Calculations on an O vacancy with added N near the interface of amorphous Al2O3 on bixbyite In2O3(001) (0.1 Å into the amorphous Al2O3 from interface 1) with HSE06 hybrid DFT (remark: one site in one model; one charge is only metastable; includes a wider rearrangement of the stack; this method missed its lab check) yield an ε(+2/+1) relative to the valence band maximum of bixbyite In₂O₃ of 2.88 eV.